Calculated properties

Calculations on ScIn3Ti2Zn2N2 (space group Fmmm) with PET-OMat-S (machine-learned potential) (remark: doubtful: the cell and its end members may not have kept one structure) yield a formation energy referenced to the P4/mmm phases of Sc2TiZnN and In2TiZnN of -9.804 meV/atom.
With DFT-PBEsol, we obtain for Sc3InTi2Zn2N2 (space group Fmmm, #69) (remark: doubtful: the cell and its end members may not have kept one structure) a formation energy referenced to the P4/mmm phases of Sc2TiZnN and In2TiZnN of -9.635 meV/atom.